Calculated properties

Formula & Symmetry & System & Method & Remark & Charge-state transition level (-4/-5) referenced to the VBM [eV] & Charge-state transition level (-4/-5) under the CBM [eV] \\
\hline
monoclinic HfO2 & P21/c & Rh on Hf's site, net spin 1 μB at charge -4 and 0 μB at charge -5 & DFT-r2SCAN & one charge is never the lowest (negative U); this method missed its lab check & 4.15 & 0.44 \\